{"compound": "zinc-blende CdTe", "space_group": "F-43m", "system": "interstitial H, charge +1, C3v symmetry", "method": "RPBE at r2SCAN's lattice", "length of the H–Te bond at the defect center in a supercell of 64 lattice sites with single-k-point sampling [Å]": 1.685}